r2SCAN meta-GGA run on Si: silicon with 1 B, 1 P and 1 H added, and 1 Si removed, in charge state +1, structure 6d7da7 finished: energy from the start = -1.49 eV
PBEsol run on GaN: GaN with 2 Ga and 1 Mg added, in charge state +2, structure c59f2f finished: energy from the start = 1.15 eV